DFT results

r2SCAN+U predicts that Cu<sub>2</sub>O<sub>12</sub>Ta<sub>2</sub>Ti<sub>2</sub>Zn (space group P222) has a ΔE<sub>f</sub> of -2.56 eV per atom.
r2SCAN+rVV10 gives FIr<sub>4</sub>Li<sub>5</sub> (space group R-3m) a ΔE<sub>f</sub> of -0.79 eV per atom.
r²SCAN predicts that F<sub>3</sub>Nb<sub>2</sub>O<sub>3</sub> (space group C2/c) has a ΔE<sub>f</sub> of -3.14 eV per atom.
HSE gives W7MoTe16 (space group P-6m2) a ΔE<sub>f</sub> of -0.16 eV per atom.
r²SCAN gives N<sub>2</sub>O<sub>19</sub>Sc<sub>4</sub>Si<sub>6</sub>Zr<sub>2</sub> (space group C2/m) a ΔE<sub>f</sub> of -3.20 eV per atom.
HSEsol gives CdI (space group R-3m) a ΔE<sub>f</sub> of -0.47 eV per atom.
r²SCAN predicts that MgO<sub>6</sub>Sr<sub>2</sub>Te (space group C2/m) has a ΔE<sub>f</sub> of -2.55 eV per atom.
r2SCAN+rVV10 gives GaInSe<sub>3</sub> (space group P6<sub>1</sub>) a ΔE<sub>f</sub> of -0.69 eV per atom.
r²SCAN predicts that Ag<sub>3</sub>Br<sub>3</sub>ClOY (space group P4/nmm) has a ΔE<sub>f</sub> of -1.41 eV per atom.
r2SCAN+U predicts that Fe<sub>4</sub>O<sub>11</sub>Sr<sub>4</sub> (space group Cmmm) has a ΔE<sub>f</sub> of -2.33 eV per atom.
r²SCAN gives CdO<sub>4</sub>ScY (space group Pnma) a ΔE<sub>f</sub> of -3.05 eV per atom.
r2SCANh gives N<sub>8</sub>Ti<sub>3</sub>Zn<sub>4</sub>Zr (space group P3m1) a ΔE<sub>f</sub> of -1.06 eV per atom.
r²SCAN gives RaHg (space group Cmcm) a ΔE<sub>f</sub> of -0.49 eV per atom.
r2SCAN+rVV10 predicts that Al<sub>2</sub>N<sub>4</sub>OSiW (space group P3m1) has a ΔE<sub>f</sub> of -1.56 eV per atom.
r2SCAN+rVV10 gives MgTe<sub>9</sub> (space group C2) a ΔE<sub>f</sub> of -0.18 eV per atom.
r2SCAN+U gives FeO<sub>6</sub>TaTi (space group P4<sub>2</sub>nm) a ΔE<sub>f</sub> of -2.81 eV per atom.